HSE06 run on AlHCl (space group I4/mmm) finished: theoretical direct band gap = 3.298 eV